Br_C in 4H-CSi (polytype 4H, site C_h, q = +3, N_def = 1E20 cm^-3, T = 300 K, BTE-RTA, carrier scattering excluded) was studied in r2SCAN + T-matrix and Boltzmann transport (remark: this method missed its lab check on dopants that give free carriers; the defect's scattering is probably a little low), where its phonon frequency (below which 50% of the heat is carried) equals 2.4 THz and its phonon mean free path (below which 50% of the heat is carried) equals 1600 nm.